{"formula": "C48H26N20", "sg": "P-1", "case": "at 4.5 GPa", "xc": "HSE06+D3(BJ)", "remark": "doubtful: the gap is so narrow that the bands may be crossed or inverted", "calculated smallest valence-to-conduction band gap at the same k-point [eV]": 0.253}